DFT results

When BiCoPtO6 (space group P-31c) is calculated with r2SCAN+U, the Bi 6s orbital occupancy per atom is 1.4, the barycentre of the filled part of the Bi 6s band referenced to the Fermi energy is -9.23 eV, the Bi 6p orbital occupancy per atom is 1.1, the barycentre of the filled part of the Bi 6p band referenced to the Fermi energy is -5.06 eV, the Co 3d orbital occupancy per atom is 7.1 and the barycentre of the filled part of the Co 3d band referenced to the Fermi energy is -2.59 eV.

We ran r2SCAN meta-GGA on La6Fe9Al5 (space group I4/mcm) and found that its La 5d orbital occupancy per atom is 2.3, its barycentre of the filled part of the La 5d band referenced to the Fermi energy is -1.50 eV, its La 4f orbital occupancy per atom is 0.1, its barycentre of the filled part of the La 4f band referenced to the Fermi energy is -1.04 eV, its Fe 3d orbital occupancy per atom is 6.7 and its barycentre of the filled part of the Fe 3d band referenced to the Fermi energy is -2.66 eV.

When CaY2Zn2 (space group P4/mbm) is calculated with r2SCAN meta-GGA, the Y 4d orbital occupancy per atom is 2.5, the barycentre of the filled part of the Y 4d band referenced to the Fermi energy is -1.24 eV, the Zn 3d orbital occupancy per atom is 9.9 and the barycentre of the filled part of the Zn 3d band referenced to the Fermi energy is -7.08 eV.

When Sc2Co5B4 (space group Fmmm) is calculated with r2SCAN meta-GGA, the Sc 3d orbital occupancy per atom is 1.8, the barycentre of the filled part of the Sc 3d band referenced to the Fermi energy is -2.70 eV, the Co 3d orbital occupancy per atom is 7.9, the barycentre of the filled part of the Co 3d band referenced to the Fermi energy is -2.55 eV, the B 2p orbital occupancy per atom is 2.7 and the barycentre of the filled part of the B 2p band referenced to the Fermi energy is -4.23 eV.

When Sc2Rh5Sb (space group Pbam) is calculated with r2SCAN meta-GGA, the Sb 5p orbital occupancy per atom is 3.3 and the barycentre of the filled part of the Sb 5p band referenced to the Fermi energy is -4.56 eV.

When Li2CeLuF8 (space group I-4) is calculated with r2SCAN+U, the Lu 4f orbital occupancy per atom is 14, the band center ε_4f − E_VBM of occupied Lu states is -4.16 eV, the F 2p orbital occupancy per atom is 5.6 and the band center ε_2p − E_VBM of occupied F states is -5.72 eV.

When La3Al2Si4 (space group C2/m) is calculated with r2SCAN meta-GGA, the La 5d orbital occupancy per atom is 2.3, the barycentre of the filled part of the La 5d band referenced to the Fermi energy is -2.37 eV, the La 4f orbital occupancy per atom is 0.2, the barycentre of the filled part of the La 4f band referenced to the Fermi energy is -1.71 eV, the Al 3p orbital occupancy per atom is 2.1 and the barycentre of the filled part of the Al 3p band referenced to the Fermi energy is -3.44 eV.

We ran r2SCAN+U+rVV10 on poitevinite (CuSO4·H2O) and found that its Cu 3d orbital occupancy per atom is 9.2, its band center ε_3d − E_VBM of occupied Cu states is -3.05 eV, its H 1s orbital occupancy per atom is 0.4, its band center ε_1s − E_VBM of occupied H states is -7.23 eV, its S 3p orbital occupancy per atom is 1.2 and its band center ε_3p − E_VBM of occupied S states is -6.27 eV.

We ran r2SCAN+rVV10 on Sr3Rh2Sb4 (space group C2/m) and found that its Rh 4d orbital occupancy per atom is 8.6, its barycentre of the filled part of the Rh 4d band referenced to the Fermi energy is -2.57 eV, its Sb 5s orbital occupancy per atom is 1.7, its barycentre of the filled part of the Sb 5s band referenced to the Fermi energy is -9.72 eV, its Sb 5p orbital occupancy per atom is 3.9 and its barycentre of the filled part of the Sb 5p band referenced to the Fermi energy is -3.02 eV.

When Sr2CaPd4Bi3 (space group P-4m2) is calculated with r2SCAN+rVV10, the Pd 4d orbital occupancy per atom is 9.5, the barycentre of the filled part of the Pd 4d band referenced to the Fermi energy is -2.97 eV, the Bi 6s orbital occupancy per atom is 1.7, the barycentre of the filled part of the Bi 6s band referenced to the Fermi energy is -11.34 eV, the Bi 6p orbital occupancy per atom is 3.9 and the barycentre of the filled part of the Bi 6p band referenced to the Fermi energy is -2.93 eV.

We ran r2SCAN meta-GGA on BaCaAu2Sn2 (space group P-3m1) and found that its Ba 5p orbital occupancy per atom is 6.0, its barycentre of the filled part of the Ba 5p band referenced to the Fermi energy is -13.93 eV, its Au 5d orbital occupancy per atom is 9.7, its barycentre of the filled part of the Au 5d band referenced to the Fermi energy is -4.72 eV, its Sn 5s orbital occupancy per atom is 1.7 and its barycentre of the filled part of the Sn 5s band referenced to the Fermi energy is -7.38 eV.

We ran r2SCAN+rVV10 on La6Au2PN (space group P21/c) and found that its La 5d orbital occupancy per atom is 2.1, its barycentre of the filled part of the La 5d band referenced to the Fermi energy is -1.79 eV, its La 4f orbital occupancy per atom is 0.1, its barycentre of the filled part of the La 4f band referenced to the Fermi energy is -2.03 eV, its Au 5d orbital occupancy per atom is 9.5 and its barycentre of the filled part of the Au 5d band referenced to the Fermi energy is -4.86 eV.

When CaPt2InSn (space group P2_1/m) is calculated with r2SCAN meta-GGA, the Sn 5s orbital occupancy per atom is 1.5, the barycentre of the filled part of the Sn 5s band referenced to the Fermi energy is -7.93 eV, the Sn 5p orbital occupancy per atom is 2.9 and the barycentre of the filled part of the Sn 5p band referenced to the Fermi energy is -3.56 eV.

We ran r2SCAN meta-GGA on LaCoRhP2 (space group I-4m2) and found that its Rh 4d orbital occupancy per atom is 8.3, its barycentre of the filled part of the Rh 4d band referenced to the Fermi energy is -3.75 eV, its P 3p orbital occupancy per atom is 3.6 and its barycentre of the filled part of the P 3p band referenced to the Fermi energy is -4.47 eV.

We ran r2SCAN+rVV10 on C14H30O22S2Zn (space group P-1) and found that its Zn 3d orbital occupancy per atom is 10, its band center ε_3d − E_VBM of occupied Zn states is -3.76 eV, its H 1s orbital occupancy per atom is 0.4, its band center ε_1s − E_VBM of occupied H states is -7.02 eV, its C 2p orbital occupancy per atom is 2.7 and its band center ε_2p − E_VBM of occupied C states is -5.19 eV.

When TlMnPuBr6 (space group P-31c) is calculated with r2SCAN+U, the Tl 6s orbital occupancy per atom is 2.0, the band center ε_6s − E_VBM of occupied Tl states is -3.71 eV, the Tl 6p orbital occupancy per atom is 0.7, the Mn 3d orbital occupancy per atom is 5.2, the band center ε_3d − E_VBM of occupied Mn states is -3.46 eV and the Pu 6d orbital occupancy per atom is 1.8.